Formula  Space group  Case  lab value  Functional  Remark  Result
Ba2TiSnO6  Fm-3m  +1.6% biaxial strain in the (001) plane, other dimensions held  -  GGA-PBEsol  -  strain energy 7.378 meV atom⁻¹; direction-averaged in-plane stress σip (positive for tension) 5.735 GPa
wurtzite boron phosphide  P6₃mc  -  BP (F-43m): electronic permittivity 7.8 (300 K)  r²SCAN  -  softest optical mode frequency at q = 0 (negative if unstable) 224.1 cm-1; orientationally averaged electronic relative permittivity εr,∞ 8.676
B₄NiY₃  Immm  -  -  GGA-PBE  -  ΔEf -0.20 eV/atom
Al₂CuNi  P-6m2  -  -  PET-OMat-S (machine-learned potential)  without LO-TO splitting  highest-frequency Γ mode without LO–TO splitting 341 cm-1
rock salt magnesium oxide  -  +2% uniaxial strain along [111]  -  PBEsol+D3  -  electron effective mass m* 0.32 mₑ
NbSbSe₄  Cmmm  -  -  r²SCAN  -  mean density of states in a window of roughly ±0.2 eV centred on EF 0.295 states/eV per atom
Rb4NiV2O6  C2/m  -  -  PBE+U  -  cell volume per atom 20.4 Å³ per atom
titanium aluminide  Cmmm  on the lattice of MoAl  -  rev-vdW-DF2  -  softest optical mode frequency at q = 0 (negative if unstable) 124.1 cm-1
MoS₆TaZr  -  2D sheet, on the lattice of MoZrTaSe6  -  GGA-PBE  -  average nearest-neighbor distance 2.489 Å; height difference Δz between the highest and lowest atoms 2.933 Å; average of the 3 shortest interatomic distances from the S site 2.514 Å
ordered Ta₀.₅Nb₀.₅MoAl₆  Pmmm  -2.4% uniaxial strain along [100]  -  MACE-MPA-0 (machine-learned potential)  -  cell volume per atom 14.9 Å³ per atom
TaW₃  R-3m  -  -  PET-OMAD-S (machine-learned potential)  -  softest optical mode frequency at q = 0 (negative if unstable) -50.43 cm-1
C₂Mo₃P  R32  +2% biaxial strain in the (0001) plane  -  GGA-PBEsol  -  computed band-gap energy 0.00 eV